Calculated properties

1. NH-terminated TiN(111) (1 ML of NH on the sites of the next N layer), Ti atom (in C7H13N2Ti; bonded to 2 N and 5 C, and to N of the surface) of the adsorbed product of the step N-Ti(C5H5)(NMe2)2* + NH3 → N-Ti(C5H5)(NH2)(NMe2)* + HNMe2 (earlier: TiCp(NMe2)3 binds at N-H and loses NMe2 as HNMe2), surface coverage 1.08 nm⁻²: PBEsol ΔSCF on r²SCAN+rVV10 geometries (remark: its lab check passed, but had no case like this; an idealized termination; its calibration, in a metal, may not carry over; the product may have lower forms; less sure for a transition metal in a compound) Ti 2p3/2 core-level binding energy (CLBE, Fermi-level reference, aligned to one measured peak) 455.61 eV